Crystal  Symmetry  Case  Method  Result
BaAgCuSe2  Cmme, #67  -  TM  volume 23.5 Å³/atom
SnMgSSe  -  sheet  r²SCAN  hole effective mass m_h* harmonically averaged over directions 1.703 m_0
Mn2Fe5Pt  P4mm, #99  -  LDA  magnetic moment 1.78 μB/atom
Na6CdSn2  C2/m, #12  at 4 GPa  PET-OMat-S (machine-learned potential)  volume 24.9 Å³/atom